Calculated properties

DD-RSH-CAM gives a substitutional Pd impurity at the Si site (Pd_Si) in zinc-blende GeSi a distance from the Pd atom to its nearest neighbour, Ge (charge 0) of 2.37 Å, a displacement of the Pd atom from the lattice site (charge 0) of 0.24 Å, a distance from the Pd atom to its nearest neighbour, Ge (charge -1) of 2.37 Å and a displacement of the Pd atom from the lattice site (charge -1) of 0.15 Å.
PBEsol + Boltzmann transport with a constant mean free path gives Ba3Pb5 (Cmcm) (r2SCAN structure, axes b < a < c) (remark: the same calculation in r2SCAN missed its lab check) an ordinary weak-field Hall coefficient at 295 K (negative if electron-like) (field along a) of 1.63 ×10⁻¹⁰ m³/C, an ordinary weak-field Hall coefficient at 295 K (negative if electron-like) (field along b) of 6.08 ×10⁻¹⁰ m³/C, an ordinary weak-field Hall coefficient at 295 K (negative if electron-like) (field along c) of -5.16 ×10⁻¹⁰ m³/C and an ordinary weak-field Hall coefficient at 295 K (negative if electron-like) (averaged over directions) of 0.851 ×10⁻¹⁰ m³/C.